KNaEuNbO5 (#129), (100)-oriented surface, 8.5 Å thin film by PBEsol => work function 3.38 eV